Calculated properties

PBEsol run on V₂Ta Laves phase (space group Fd-3m, cubic), gallium-on-vanadium substitution, substituted fraction x = 1/16 finished: ΔE_sub = -0.83 eV
r2SCAN run on FeIr3 (space group Pm-3m), Bi substituting for Fe, 1 in 8 (remark: doubtful) finished: ΔE_sub = 2.64 eV